MgHf3Pt2 (space group No. 227), neutral hafnium vacancy, Hf-rich by r²SCAN → energy of formation 2.0 eV
ZnHfN2 (space group No. 156), neutral zinc vacancy, Zn-rich by r²SCAN → energy of formation 3.5 eV
Ta9VO25 (space group I-4), neutral O vacancy, O-rich by r²SCAN → energy of formation 5.0 eV
Sc4PdPt2 (space group No. 166), neutral palladium vacancy, Pd-rich by r²SCAN → energy of formation 1.9 eV
Rb2Cu2ThSe4 (space group C2/m), neutral Cu vacancy, Cu-rich by r²SCAN → energy of formation 0.5 eV
Ba3Lu2O6 (space group No. 139), neutral oxygen vacancy, O-rich by r²SCAN → energy of formation 6.0 eV
Y3CdN (space group Imma), neutral N vacancy, N-rich by r²SCAN → energy of formation 4.6 eV
MgHf2N3 (space group No. 62), neutral nitrogen vacancy, N-rich by r²SCAN → energy of formation 4.3 eV
Hg2Nb2O7 (space group Fd-3m), neutral Nb vacancy, Nb-rich by r²SCAN → energy of formation 13.2 eV
Ba3Ag4Cd4 (space group No. 71), neutral barium vacancy, Ba-rich by r²SCAN → energy of formation 2.5 eV
Y3MnNi8 (space group R3m), neutral Y vacancy, Y-rich by r²SCAN → energy of formation 1.2 eV
LaPd2Cu (space group No. 62), neutral copper vacancy, Cu-rich by r²SCAN → energy of formation 0.7 eV